First-principles data

crystal	system	functional	remark	initial-state ΔBE(O 1s) vs. the O mean in the defect-free film [eV]	O 1s BE shift (initial state only, same atom, defective minus pristine) [eV]
amorphous form of InGaZnO$_{4}$	O atom (bonded to 3 In and 1 Zn; 3.36 Å from the defect) at an O vacancy (charge +2; the missing O was bonded to 2 In and 2 Zn; nearest metals Zn at 2.2 Å, In at 2.4 Å, In at 2.4 Å, Ga at 3.0 Å and Zn at 3.5 Å)	r2SCAN	not checked against measurements; a learned potential made the glass; includes a lasting rearrangement of the glass; without the cell's charged background, about 0.2 eV higher per unit of positive charge; with the core hole its sign may differ	0.33	0.03